Simulation summary

4H-SiC:Zn (P63mc, [Zn] = 1.3×10²¹ cm⁻³, 2.78% of C sites), periodically repeated neutral dopants, h site coordinated by 4 Si, r2SCAN lattice constants of the pristine host, site symmetry 3m, no SOC by r²SCAN (remark: not checked against measurements; another form is close in energy, and other methods may prefer it) => computed mean energy of the third-lowest impurity band in the gap (above the valence band edge) 1.89 eV, computed bottom of the third-lowest impurity band in the gap (above the valence band edge) 1.53 eV, computed top of the third-lowest impurity band in the gap (above the valence band edge) 2.19 eV, filling of the third-lowest impurity band in the gap 24 %, share on Zn of the third-lowest impurity band in the gap 28 %, share on Zn's neighbors of the third-lowest impurity band in the gap 29 %
4H-SiC:Mg (P63mc, [Mg] = 1.3×10²¹ cm⁻³, 2.78% of C sites), periodic array of neutral dopants, site beside 4 Si (quasi-cubic), at the undoped r2SCAN lattice, site symmetry 1, no spin-orbit coupling by r²SCAN (remark: not checked against measurements; another form is close in energy, and other methods may prefer it) => computed mean energy of the third-lowest impurity band in the gap (above the valence band edge) 2.81 eV, computed bottom of the third-lowest impurity band in the gap (above the valence band edge) 2.56 eV, computed top of the third-lowest impurity band in the gap (above the valence band edge) 3.09 eV, filling of the third-lowest impurity band in the gap 0.0 %, share on Mg of the third-lowest impurity band in the gap 5.0 %, share on Mg's neighbors of the third-lowest impurity band in the gap 39 %